Computed values

amorphous indium gallium zinc oxide with an atomic ratio of In:Ga:Zn = 10:1:1, In atom (bonded to 6 O; 2.80 Å from the defect) at an O vacancy holding one H (charge -1; as H on metal; the missing O was bonded to 4 In; nearest metals In at 1.7 Å, In at 1.9 Å, In at 2.2 Å, In at 3.1 Å and In at 3.7 Å) by DFT (r2SCAN) (remark: such values missed their lab check, which had only other elements; a learned potential made the glass; it may ionize in a larger cell; metals trap two of the electrons, and in HSE06 such forms are almost never as stable as charge +1) → quadrupole coupling C_Q of ¹¹⁵In 325 MHz, field-gradient asymmetry η 0.50
a-In2O3, In atom (bonded to 5 O; 3.54 Å from the defect) at interstitial H (charge -1; as a hydroxyl; nearest metals In at 2.6 Å, In at 2.7 Å, In at 3.0 Å, In at 3.1 Å and In at 3.2 Å) by DFT (r2SCAN) (remark: such values missed their lab check, which had only other elements; a learned potential made the glass; it may ionize in a larger cell; metals trap two of the electrons, and in HSE06 such forms are almost never as stable as charge +1; includes a lasting rearrangement of the glass) → quadrupole coupling C_Q of ¹¹⁵In 123 MHz, field-gradient asymmetry η 0.42
amorphous indium gallium zinc oxide with an atomic ratio of In:Ga:Zn = 5:1:6, In atom (bonded to 6 O; 2.77 Å from the defect) at interstitial H (charge -1; as a hydroxyl; nearest metals Zn at 2.3 Å, In at 2.6 Å, In at 2.8 Å, Zn at 2.9 Å and In at 2.9 Å) by LAK on r²SCAN geometries (remark: such values missed their lab check, which had only other elements; a learned potential made the glass; it may ionize in a larger cell; metals trap two of the electrons, and in HSE06 such forms are almost never as stable as charge +1) → quadrupole coupling C_Q of ¹¹⁵In 237 MHz
amorphous InGaO_x (In/Ga = 3/1), In atom (bonded to 5 O; 2.62 Å from the defect) at interstitial H (charge -1; as a hydroxyl; nearest metals In at 2.6 Å, In at 2.6 Å, In at 2.6 Å, In at 2.8 Å and In at 3.1 Å) by LAK on r²SCAN geometries (remark: such values missed their lab check, which had only other elements; a learned potential made the glass; it may ionize in a larger cell; metals trap two of the electrons, and in HSE06 such forms are almost never as stable as charge +1; includes a lasting rearrangement of the glass; the sign means little, as η is near 1) → quadrupole coupling C_Q of ¹¹⁵In -102 MHz
a-InGaZnO4, In atom (bonded to 5 O; to 6 O without the defect; 3.93 Å from the defect) at an O vacancy holding one H (charge -1; as H on metal; the missing O was bonded to 1 In, 1 Ga and 1 Zn; nearest metals In at 1.6 Å, Ga at 1.7 Å, Zn at 2.5 Å, Zn at 2.7 Å and Ga at 3.7 Å) by DFT (r2SCAN) (remark: such values missed their lab check, which had only other elements; a learned potential made the glass; metals trap two of the electrons, and in HSE06 such forms are almost never as stable as charge +1) → quadrupole coupling C_Q of ¹¹⁵In 159 MHz, field-gradient asymmetry η 0.55
amorphous indium gallium zinc oxide with an atomic ratio of In:Ga:Zn = 2:2:1, In atom (bonded to 5 O; to 4 O without the defect; 2.64 Å from the defect) at interstitial H (charge -1; as a hydroxyl; nearest metals In at 2.6 Å, In at 2.6 Å, In at 2.7 Å, Ga at 2.8 Å and In at 2.8 Å) by DFT (r2SCAN) (remark: such values missed their lab check, which had only other elements; a learned potential made the glass; it may ionize in a larger cell; metals trap two of the electrons, and in HSE06 such forms are almost never as stable as charge +1) → quadrupole coupling C_Q of ¹¹⁵In -323 MHz, field-gradient asymmetry η 0.43
amorphous indium gallium zinc oxide with an atomic ratio of In:Ga:Zn = 5:1:3, In atom (bonded to 6 O at 2.11 to 2.26 Å), melt-quench model no. 1, without defects by LAK on r²SCAN geometries (remark: such values missed their lab check, which had only other elements; a learned potential made the glass) → quadrupole coupling C_Q of ¹¹⁵In 64 MHz
amorphous indium gallium zinc oxide with an atomic ratio of In:Ga:Zn = 3:1:2, In atom (bonded to 5 O; 3.79 Å from the defect) at an O vacancy (charge 0; the missing O was bonded to 3 In; nearest metals In at 1.3 Å, In at 1.9 Å, In at 2.6 Å, In at 3.6 Å and Zn at 3.8 Å) by LAK on r²SCAN geometries (remark: such values missed their lab check, which had only other elements; a learned potential made the glass) → quadrupole coupling C_Q of ¹¹⁵In 170 MHz
amorphous In-Ga-Zn oxide (In:Ga:Zn = 1:1:2), In atom (bonded to 4 O and 1 H; to 5 O without the defect; 2.05 Å from the defect) at an O vacancy holding two H (charge +2; as one H on metal and a hydroxyl; the missing O was bonded to 3 In and 1 Zn; nearest metals Zn at 1.9 Å, In at 2.0 Å, In at 2.3 Å, In at 2.9 Å and Zn at 3.7 Å) by DFT (r2SCAN) (remark: such values missed their lab check, which had only other elements; a learned potential made the glass) → quadrupole coupling C_Q of ¹¹⁵In 226 MHz, field-gradient asymmetry η 0.49
amorphous indium gallium zinc oxide with an atomic ratio of In:Ga:Zn = 4:1:1, In atom (bonded to 5 O and 1 H; to 5 O without the defect; 1.91 Å from the defect) at interstitial H (charge -1; as H on metal; nearest metals In at 1.8 Å, In at 1.9 Å, Zn at 3.1 Å, In at 3.3 Å and Ga at 3.3 Å) by DFT (r2SCAN) (remark: such values missed their lab check, which had only other elements; a learned potential made the glass; usually not the lowest form at this charge) → quadrupole coupling C_Q of ¹¹⁵In 171 MHz, field-gradient asymmetry η 0.67
amorphous indium gallium zinc oxide with an atomic ratio of In:Ga:Zn = 2:1:1, In atom (bonded to 5 O at 2.03 to 2.38 Å), melt-quench model no. 1, without defects by HSE06 on r²SCAN geometries (remark: such values missed their lab check, which had only other elements; a learned potential made the glass) → quadrupole coupling C_Q of ¹¹⁵In -247 MHz
amorphous indium gallium zinc oxide with an atomic ratio of In:Ga:Zn = 2:1:2, In atom (bonded to 4 O at 2.00 to 2.11 Å) (the lower in coupling of 2 such), melt-quench model no. 1, without defects by HSE06 on r²SCAN geometries (remark: such values missed their lab check, which had only other elements; a learned potential made the glass) → quadrupole coupling C_Q of ¹¹⁵In -268 MHz
amorphous indium gallium zinc oxide with an atomic ratio of In:Ga:Zn = 4:2:3, In atom (bonded to 5 O; 3.74 Å from the defect) at interstitial H (charge -1; as a hydroxyl; nearest metals Zn at 2.5 Å, In at 2.5 Å, In at 2.5 Å, In at 2.7 Å and Zn at 2.9 Å) by LAK on r²SCAN geometries (remark: such values missed their lab check, which had only other elements; a learned potential made the glass; it may ionize in a larger cell; metals trap two of the electrons, and in HSE06 such forms are almost never as stable as charge +1) → quadrupole coupling C_Q of ¹¹⁵In 224 MHz
amorphous InZnO_x (In/Zn = 1/1), In atom (bonded to 6 O at 2.12 to 2.28 Å), melt-quench model no. 4, without defects by r²SCAN with semicore states (remark: such values missed their lab check, which had only other elements; a learned potential made the glass) → quadrupole coupling C_Q of ¹¹⁵In 156 MHz
amorphous InGaO_x (In/Ga = 1/2), In atom (bonded to 5 O; 2.67 Å from the defect) at an O vacancy holding one H (charge -1; as H on metal; the missing O was bonded to 2 In and 2 Ga; nearest metals Ga at 1.9 Å, Ga at 2.4 Å, In at 2.5 Å, In at 2.6 Å and In at 2.7 Å) by DFT (r2SCAN) (remark: such values missed their lab check, which had only other elements; a learned potential made the glass; metals trap two of the electrons, and in HSE06 such forms are almost never as stable as charge +1) → quadrupole coupling C_Q of ¹¹⁵In 474 MHz, field-gradient asymmetry η 0.65
amorphous In-Ga-Zn oxide (In:Ga:Zn = 1:3:2), In atom (bonded to 5 O; 2.97 Å from the defect) at an O vacancy (charge +2; the missing O was bonded to 2 In and 1 Ga; nearest metals Ga at 2.0 Å, Ga at 2.4 Å, In at 2.4 Å, In at 3.0 Å and Ga at 3.0 Å) by DFT (r2SCAN) (remark: such values missed their lab check, which had only other elements; a learned potential made the glass; includes a lasting rearrangement of the glass) → quadrupole coupling C_Q of ¹¹⁵In -187 MHz, field-gradient asymmetry η 0.57
amorphous indium gallium zinc oxide with an atomic ratio of In:Ga:Zn = 3:1:1, In atom (bonded to 6 O; 3.24 Å from the defect) at an O vacancy holding one H (charge -1; as H on metal; the missing O was bonded to 3 In; nearest metals In at 1.8 Å, In at 1.9 Å, In at 2.1 Å, Ga at 3.5 Å and In at 3.7 Å) by DFT (r2SCAN) (remark: such values missed their lab check, which had only other elements; a learned potential made the glass; it may ionize in a larger cell; metals trap two of the electrons, and in HSE06 such forms are almost never as stable as charge +1) → quadrupole coupling C_Q of ¹¹⁵In -165 MHz, field-gradient asymmetry η 0.80
amorphous InZnO_x (In/Zn = 1/5), In atom (bonded to 5 O; 2.62 Å from the defect) at an O vacancy holding two H (charge +2; as one H on metal and a hydroxyl; the missing O was bonded to 1 In and 3 Zn; nearest metals Zn at 1.9 Å, Zn at 2.2 Å, In at 2.3 Å, Zn at 2.8 Å and Zn at 3.1 Å) by DFT (r2SCAN) (remark: such values missed their lab check, which had only other elements; a learned potential made the glass) → quadrupole coupling C_Q of ¹¹⁵In 198 MHz, field-gradient asymmetry η 0.63
amorphous InGaO_x (In/Ga = 1/5), In atom (bonded to 6 O; 3.86 Å from the defect) at interstitial H (charge -1; as a hydroxyl; nearest metals Ga at 2.5 Å, Ga at 2.5 Å, Ga at 2.7 Å, Ga at 3.0 Å and Ga at 3.1 Å) by LAK on r²SCAN geometries (remark: such values missed their lab check, which had only other elements; a learned potential made the glass; metals trap two of the electrons, and in HSE06 such forms are almost never as stable as charge +1; includes a lasting rearrangement of the glass) → quadrupole coupling C_Q of ¹¹⁵In 126 MHz
amorphous indium gallium zinc oxide with an atomic ratio of In:Ga:Zn = 3:2:1, In atom (bonded to 5 O and 1 H; to 6 O without the defect; 1.79 Å from the defect) at an O vacancy holding one H (charge -1; as H on metal; the missing O was bonded to 2 In and 2 Ga; nearest metals In at 2.0 Å, In at 2.3 Å, Ga at 2.3 Å, Ga at 2.3 Å and In at 2.9 Å) by HSE06 on r²SCAN geometries (remark: such values missed their lab check, which had only other elements; a learned potential made the glass; it may ionize in a larger cell; metals trap two of the electrons, and in HSE06 such forms are almost never as stable as charge +1) → quadrupole coupling C_Q of ¹¹⁵In -164 MHz
amorphous InZnO_x (In/Zn = 2/1), In atom (bonded to 5 O; to 6 O without the defect; 2.64 Å from the defect) at an O vacancy (charge +2; the missing O was bonded to 3 In; nearest metals In at 2.2 Å, In at 2.4 Å, In at 2.6 Å, In at 3.2 Å and Zn at 3.3 Å) by LAK on r²SCAN geometries (remark: such values missed their lab check, which had only other elements; a learned potential made the glass; the sign means little, as η is near 1) → quadrupole coupling C_Q of ¹¹⁵In -196 MHz
amorphous InZnO_x (In/Zn = 1/2), In atom (bonded to 6 O at 2.11 to 2.19 Å), melt-quench model no. 1, without defects by LAK on r²SCAN geometries (remark: such values missed their lab check, which had only other elements; a learned potential made the glass; the sign means little, as η is near 1) → quadrupole coupling C_Q of ¹¹⁵In 47 MHz
amorphous indium gallium zinc oxide with an atomic ratio of In:Ga:Zn = 1:1:4, In atom (bonded to 6 O; 3.44 Å from the defect) at interstitial H (charge +1; as a hydroxyl; nearest metals Zn at 2.4 Å, Zn at 2.4 Å, Zn at 2.5 Å, Zn at 2.7 Å and Zn at 2.8 Å) by HSE06 on r²SCAN geometries (remark: such values missed their lab check, which had only other elements; a learned potential made the glass) → quadrupole coupling C_Q of ¹¹⁵In 161 MHz